Calculated properties

Compound  Symmetry  Functional  Wavenumber of the lowest-lying optical phonon at the Brillouin zone centre (negative if imaginary) [cm⁻¹]
Ti3WCN3  P4/mmm  DFT (PBEsol)  104.2
Si₅C  P3m1  DFT (PBEsol)  95.51